{"compound": "La2Ni2In3", "space_group": "C2/m", "method": "r2SCAN", "plasma frequency [eV]": 3.40, "rms Fermi velocity [×10⁵ m/s]": 3.81, "resistivity times mean free path [×10⁻¹⁶ Ω m²]": 17.1, "lowest plasma frequency [eV]": 3.14, "highest plasma frequency [eV]": 3.78, "resistivity times mean free path along best axis [×10⁻¹⁶ Ω m²]": 13.6}
{"compound": "Sr2Ag5Ga5", "space_group": "Pmmm", "method": "r2SCAN", "states at the Fermi level per eV per atom of its element (Sr 4d)": 0.48, "states at the Fermi level per eV per atom of its element (Ag 4d)": 0.054, "states at the Fermi level per eV per atom of its element (Ga 4s)": 0.057, "states at the Fermi level per eV per atom of its element (Ga 4p)": 0.40}
{"compound": "Ta3Co3C", "space_group": "Fd-3m", "method": "r2SCAN", "formation energy [eV per atom]": -0.30}
{"compound": "Ba2AgTe", "space_group": "Cmcm", "method": "HSE06", "calculated band gap [eV]": 0.00}